Calculations on Nb₃SiB₅ in P6̄2m with DFT (r2SCAN) yield a crystallographic density Dx of 6.55 g/cm³, a formation energy with respect to competing phases of 249 meV atom⁻¹, an energy of cohesion of 6.57 eV per atom and a density of states at the Fermi level of 0.39 per eV per atom.